{"formula": "Ga2GeO5", "sg": "Pnnm", "xc": "OFR2", "theoretical Eg [eV]": 2.56}
{"formula": "Hf3Si", "sg": "Pm-3m", "case": "(111) surface, 12.2 Å film", "xc": "DFT (LDA)", "remark": "doubtful: it includes the strain energy of another functional's geometry", "γ_surf [J/m^2]": 1.85}